Q: What does BEEF-vdW give for tetragonal Sb2CrO2Te3 (I4/mmm, #139) (keeping the Sb2CrO2Se3 lattice)?
A: The total magnetic moment per atom is 0.38 μB per atom.

Q: What does r2SCAN+rVV10 give for rhombohedral Pb3SnTe4 (R-3m, #166) (remark: doubtful: it includes the strain energy of another functional's geometry)?
A: The enthalpy of formation is -0.44 eV per atom.

Q: What does PBEsol give for hexagonal ordered LaCuGe0.5Sn0.5 (P-6m2, #187)?
A: The atomic volume is 22.7 Å3/atom.

Task: estimate the PET-OMat-S (machine-learned potential) result for Ag2LiRhH6 (P-3m1).
Answer: atomic volume 12.2 Å3/atom